Computed values

anatase polymorph of TiO2 with substitution of 1 Ti by Ga and 1 O by Cl in every 8 formula units, most stable configuration found, fully relaxed cell | r²SCAN+rVV10 (remark: this method missed its lab check; these methods wrongly put other TiO2 phases below rutile) | energy relative to the rutile phase: 59.2 meV per formula unit
cyclo[CH(SiH2)CHCHCHCH]* → Cp(ads) + SiH2* on the Ni/Si-terminated (111) surface of NiSi | RPBE//rev-vdW-DF2 (remark: not checked against measurements) | reaction energy (each species adsorbed separately): -0.51 eV
isolated slab with 5 metal-atom layers built from bulk P21/c ZrO2 in the (111) orientation, each face losing 1 O per 49 Å² and gaining 2 F for every O lost | one-shot HSE06 on r²SCAN+rVV10 orbitals and geometries (remark: not checked against measurements; the k-mesh can miss a band edge) | ionisation energy (mean of both faces): 8.58 eV | electron affinity (mean of both faces): 3.19 eV | theoretical band gap (counting any surface states): 5.4 eV
the aqueous cleavage of the Si-Si bond of Si(SiH3)2(OH)-SiH3 (a cluster model of silicon) by F⁻, 6 further explicit waters, etchant at 1 mol/L, associative path | r²SCAN-D4/SMD//B3LYP-D4 (remark: this method missed its lab check; the change with temperature is unreliable; rough, as its top isn't a saddle) | log10 of the Eyring rate per bond in s⁻¹ (80 °C, 1 mol/L of etchant): 1.5